r2SCAN+rVV10 run on Bi10Se3 (space group #166) finished: magnetic moment = 0.00 μB/atom
DFT-r2SCAN run on Ta6Ga5 (space group P63/mmc), (21-30) surface finished: specific surface energy = 2.33 J m⁻²
r2SCAN+U+rVV10 run on Cu3VO6 (space group #36) finished: volumetric mass density = 4.60 g/cm^3, formation energy with respect to competing phases = 103 meV atom⁻¹
r2SCAN+rVV10 run on Lu2O2S (space group #164) finished: ΔHf = -3.50 eV per atom
DFT-r2SCAN run on (11-1)-oriented CuMg17Zn9O27 surface (space group #8) finished: specific surface energy = 0.97 J m⁻²
r2SCAN+U, scaled to measurement run on CaMg2F6 (space group #12) finished: Mn²⁺ emission energy (r2SCAN+U) = 2.02 eV
evGW0 run on SrLaAgS3 (space group #62) finished: calculated energy gap = 3.63 eV
r2SCAN+U run on Ca3Fe12CrTi16O48 (space group #1) (remark: the magnetic order is undecided) finished: magnetic moment = 0.55 μB/atom
HSEsol run on Mg4Cd11ZnTe16 (space group #121) finished: mean atomic volume = 33.5 Å^3/atom
DFT-r2SCAN run on Fe3Pt4Ga (space group P4/mmm), (112) surface finished: specific surface energy = 1.61 J m⁻²
r2SCAN, without spin-orbit coupling, averaged at 300 K run on Sr2AuSb (space group Fm-3m) finished: direction-averaged hole mass = 0.20 m0
DFT-r2SCAN run on Rb2CdO2 (space group #60) finished: volumetric mass density = 4.94 g/cm^3, formation energy with respect to competing phases = -23 meV atom⁻¹, E_coh = 2.90 eV per atom
r2SCAN+rVV10 run on Pd4Ag7Au (space group P-1), (1-21) surface finished: specific surface energy = 1.38 J m⁻²
RPBE run on (110)-oriented L21 Cu2HfAl surface finished: RPBE-calculated hydrogen adsorption energy ΔE_H* = -0.77 eV, RPBE-calculated nitrogen adsorption energy ΔE_N* = -2.14 eV, DFT-RPBE ΔΔE_ads(H − N) = 1.37 eV
DFT-r2SCAN run on La3AlC3 (space group #51) finished: ΔHf = -0.37 eV per atom
evGW0 from r2SCAN run on LiMgAs (space group F-43m) finished: Eg^dir (evGW₀) = 3.16 eV